antiperovskite InLa<sub>3</sub>O, under uniaxial strain of +2.25% in the [110] direction by DFT-PBEsol → volume 25 Å³/atom